Calculated properties

| crystal | space group | theory | remark | ΔE_mix vs. R3m NbS2 and R3m VS2 [meV/atom] |
|---|---|---|---|---|
| Nb2VS6 | Cm | r²SCAN+D3(BJ) | doubtful: the reference from which the result counts may be unsound | -7.322 |